First-principles data

Calculations on Al1 Ga2 In1 O6 (R3) ((0001) plane strained biaxially by +0.75%) with GGA-PBE yield an atomic volume of 10.5 Å^3/atom.